DFT results

Formula & Space group & Case & Method & Remark & Result \\
\hline
ordered W₀.₅Mo₀.₅S₀.₅Te₁.₅ & Pm, No. 6 & neutral missing sulfur atom (next to 2 Mo and 1 W), 24 atoms per supercell & r²SCAN+rVV10 & - & mean radial displacement of the defect's first coordination shell (positive outward) -0.007 Å; maximum host-atom displacement Δr_max 0.083 Å \\
O₈Si₃Zn₂ & C2/m, No. 12 & - & DD-r²SCANH & - & calculated maximum gap around the Fermi energy 7.055 eV; calculated E_LUMO − E_HOMO 7.055 eV \\
Sc₈SeSi₃Te₄ & R-3m, No. 166 & bismuth-for-scandium substitution (next to 3 Si and 3 Te), substitution level 1/16 & HSE06 & - & energy of substitution 2.92 eV \\
ordered In₀.₆Al₀.₄N & I-4m2, No. 119 & neutral missing nitrogen atom (site 2 of 3), 50-atom cell, μi = μi(pure element) & r2SCAN & - & defect formation enthalpy ΔHf 3.10 eV \\
MgHg2SSe2 & Cmc21 & (100) surface, 12.7 Å film & HSE12 & - & calculated Eg 2.29 eV \\
dicalcium cuprate & Immm, No. 71 & (100) surface, film 4.8 angstroms in thickness & r2SCAN & - & D(E) averaged from about 0.2 eV below to about 0.2 eV above EF 0.304 states/eV per atom \\
ordered Sc₀.₅In₀.₅N & Pmc2₁, No. 26 & (010) surface, film 12.2 angstroms in thickness & LDA & - & electron affinity 4.34 eV \\
Pb₃Se₃SnTe & P4mm, No. 99 & (110) surface, film 15.7 angstroms in thickness & HISS & - & calculated Eg^dir 0.540 eV \\
VSiSb & P4/nmm & Nb substituting for V, 1 in 8 & r2SCAN & - & energy of substitution -0.32 eV \\
Cu3Si & C2/m & In substituting for Si, 1 in 8 & r2SCAN & - & D(E) averaged from about 0.4 eV below to about 0.4 eV above EF 0.280 states/eV per atom \\
B2 VRu & Pm-3m & In substituting for V, 6.25% In & TASK & - & D(E) averaged from about 0.4 eV below to about 0.4 eV above EF 1.295 states/eV per atom \\
γ-cupric molybdate & - & indium-for-copper substitution (site 2 of 3), substitution level 1/6 & mBEEF & doubtful: it includes the strain energy of another functional's geometry & energy of substitution -1.75 eV \\